{"formula": "Ga5InP3As3", "sg": "Pm", "case": "+3% axial strain in the [001] direction", "xc": "MACE-MPA-0+D3(BJ) (machine-learned potential)", "energy relative to the unstrained cell [meV/atom]": 6.000, "uniaxial stress, positive in tension [GPa]": 2.812}
{"formula": "ordered Hf0.5Ti0.5N", "sg": "P4/nmm", "xc": "TPSS", "density of states within about 0.2 eV of the Fermi level [states/eV per atom]": 0.400}
{"formula": "ordered Hf0.5Zr0.5Se2", "sg": "C2/m", "xc": "PET-OMat-S+D3(BJ) (machine-learned potential)", "remark": "without LO-TO splitting", "highest zone-center phonon [cm-1]": 245}
{"formula": "BiNi2Br", "sg": "R-3m", "case": "at 2 GPa", "xc": "r²SCAN", "density of states within about 0.2 eV of the Fermi level [states/eV per atom]": 0.609, "mean Fermi velocity [10⁵ m/s]": 3.814}
{"formula": "Zn7S4Se3", "sg": "R3m", "case": "R3m order with 14% unlike pairs", "xc": "PBEsol", "volume [Å³/atom]": 20.5}
{"formula": "cubic SnMg2", "case": "at 3 GPa", "xc": "r²SCAN", "lowest optical phonon at the zone centre (negative if imaginary) [cm⁻¹]": 214.9}
{"formula": "VSi5C6", "sg": "P-4m2", "case": "+1.5% axial strain in the [001] direction", "xc": "GFN1-xTB (tight binding)", "volume [Å³/atom]": 11.3}
{"formula": "EuGe2-type CaSi2", "sg": "P-3m1", "case": "under biaxial strain of -2.25% in the (11-20) plane, other dimensions fixed", "xc": "PBEsol", "density of states within about 0.2 eV of the Fermi level [states/eV per atom]": 0.203, "mean Fermi velocity [10⁵ m/s]": 6.538, "mean in-plane stress, positive in tension [GPa]": -3.602}
{"formula": "Sc2CdS4", "sg": "I-4", "xc": "PBE", "hole mass (harmonic mean over directions) [m_e]": 2.471}
{"formula": "PbSiBi2", "sg": "R3m", "case": "at 2 GPa", "xc": "HSEsol", "calculated band gap [eV]": 0.00}
{"formula": "rock-salt InP", "case": "lattice fixed to that of InAs", "xc": "PBE+SOC", "density of states within about 0.2 eV of the Fermi level [states/eV per atom]": 0.614, "mean Fermi velocity [10⁵ m/s]": 6.665}
{"formula": "PbSrF4", "sg": "P4/nmm", "xc": "revPBE+D3(BJ)", "calculated smallest direct gap [eV]": 4.254}
{"formula": "IrNiSi", "sg": "F-43m", "xc": "PET-OMat-S (machine-learned potential)", "remark": "doubtful: the cell is unstable against strain in DFT", "elastic constant C11 [GPa]": 213.7, "elastic constant C12 [GPa]": 220.2, "elastic constant C44 [GPa]": -50.04}
{"formula": "HfGe2NbO8", "sg": "C222", "xc": "MACE-MPA-0 (machine-learned potential)", "lowest optical phonon at the zone centre (negative if imaginary) [cm⁻¹]": 66.76}
{"formula": "RbCs2I3", "sg": "I4/mmm", "case": "-1.5% axial strain in the [001] direction", "xc": "HSE06@PBE", "calculated smallest direct gap [eV]": 4.867}
{"formula": "bcc Fe", "sg": "Im-3m", "case": "+2.25% axial strain in the [110] direction", "xc": "PBEsol", "remark": "doubtful", "energy relative to the unstrained cell [meV/atom]": 4.038}
{"formula": "delta-MoN", "sg": "P63mc", "xc": "vdW-DF-cx", "density of states within about 0.4 eV of the Fermi level [states/eV per atom]": 0.399}
{"formula": "Cu3CdS4", "sg": "P3m1", "xc": "PBEsol", "density [g/cm³]": 4.799, "mean distance to the nearest neighbour [Å]": 2.268, "lattice constant a [Å]": 3.725, "lattice constant c [Å]": 24.83, "mean distance from the Cu site to its 4 nearest neighbours [Å]": 2.250}
{"formula": "InRh2Ge3", "sg": "Fmm2", "xc": "PBE", "volume [Å³/atom]": 17.2}
{"formula": "cinnabar (HgS)", "sg": "P3221", "xc": "PBEsol", "electron effective mass [m_e]": 0.74, "measured": "HgS (sphalerite, F-43m): electron mass 0.045 m_e"}
{"formula": "SnSi5Ge6", "sg": "C2", "xc": "PBE", "remark": "doubtful: it includes the strain energy of another functional's geometry", "formation energy [eV/atom]": 0.06}
{"formula": "ordered Ge0.25Si0.75", "sg": "R3m", "case": "at 1 GPa", "xc": "Tersoff (force field)", "volume [Å³/atom]": 20.4}
{"formula": "Al4CuNi", "sg": "Cmmm", "case": "lattice fixed to that of PtCuAl4", "xc": "revPBE", "density of states within about 0.2 eV of the Fermi level [states/eV per atom]": 0.358}
{"formula": "CrMoGe2S2", "sg": "P2/m", "case": "(001) in-plane biaxial strain of +3%", "xc": "PBE", "density of states within about 0.4 eV of the Fermi level [states/eV per atom]": 0.587, "largest spin moment on one atom [μB]": 1.763}